Simulation summary

Calculations on RbSmO2 in R-3m with GGA-PBEsol yield a net magnetization of 1.25 μB/atom.
With mBJ, we obtain for CuBSSe in Cc, monoclinic a directional harmonic mean hole mass ⟨1/m_h*⟩⁻¹ of 0.632 m₀ and a 50th-percentile optical transition energy of 6.080 eV.
Calculations on CsKNa2Cd4P4 in I4mm, tetragonal with M06-SX yield a theoretical energy gap of 0.84 eV.
Calculations on Rb4CsH5 in R-3m with GGA-PBEsol (remark: doubtful) yield a directional harmonic mean hole mass ⟨1/m_h*⟩⁻¹ of 0.761 m₀.
Calculations on Y2RuCo3 in R-3m, rhombohedral with N12 yield a cell volume per atom of 15.3 Å^3/atom.
With GGA-PBEsol, we obtain for Y2TaNbO8 in Pnc2, orthorhombic (at p = 12 GPa) (remark: doubtful) a directional harmonic mean hole mass ⟨1/m_h*⟩⁻¹ of 3.509 m₀.
Calculations on ZrTiTe4 in P2/m, monoclinic (biaxially strained by +2.4% in the (100) plane) with mBEEF (remark: doubtful: the average over energy may be far from the value at the Fermi level itself, and can even change the other way) yield an electronic DOS in a window of about ±0.2 eV centered on the Fermi energy of 0.311 states/eV per atom.
Calculations on CaZrN2 in I-42d, tetragonal with GGA-PBEsol yield a cell volume per atom of 16.1 Å^3/atom.